First-principles data

the transition state of the gas-phase silylation PtCl2(CO)2 + SiH2Cl2 → Pt(SiHCl2)Cl(CO)2 + HCl, singlet path, step 2 of 2 | ωB97X-D3(BJ) | scissile Pt–Cl bond distance: 2.58 Å | Mayer bond order of the Pt–Cl bond broken in the reaction: 0.40 | scissile H–Si bond distance: 2.86 Å | Mayer bond order of the H–Si bond broken in the reaction: 0.07 | Pt–Si separation for the bond created by the reaction: 2.33 Å | Pt-Si MBO (bond formed on reaction): 0.86
reactant complex (RC) for the insertion reaction PtCl2(CO)2 + SiCl2 → Pt(SiCl3)Cl(CO)2 in the gas phase, S = 0 | ωB97X-D3(BJ) | scissile Pt–Cl bond distance: 2.32 Å | Mayer bond order of the Pt–Cl bond broken in the reaction: 0.62 | Pt–Si separation for the bond created by the reaction: 3.75 Å | Pt-Si MBO (bond formed on reaction): 0.00 | Si–Cl separation for the bond created by the reaction: 2.52 Å | Si-Cl MBO (bond formed on reaction): 0.45